Within HSE06 ΔSCF on r2SCAN+rVV10 geometries, a surface In atom (bonded to 5 O, and to N of the adsorbate; 1.1 Å below the adsorbate-free surface's top heavy atom; one of 2 alike) beside the adsorbed product of the step O-H* + Ti(NMe2)4 → O-Ti(NMe2)3* + HNMe2 on hydroxylated bixbyite In2O3(111) surface with 3.4 bridging OH groups per nm² (areal coverage of 0.56 per square nanometer) (remark: its lab check passed, but had no case like this; the product may have lower forms) is found to have an In 3d5/2 core-level shift with respect to the substrate line of -0.12 eV.